We ran hybrid DFT (HSE06) on Sr4Ca6Pd3Ir [P1, triclinic] and found that its near-Fermi-level density of states (DOS, window half-width ≈ 0.4 eV) is 0.406 states/eV per atom.

When Ta2PdAl3 [P63/mmc] is calculated with EAM (force field) (remark: doubtful: it relaxed to a cell whose proportions differ from the given one's by over 8%), the atomic volume is 16.9 Å³ per atom.